Simulation summary

When the (001) surface of Ti2Mo2N3 (space group I4/mmm) is calculated with r²SCAN, the surface energy per unit area is 1.81 J/m².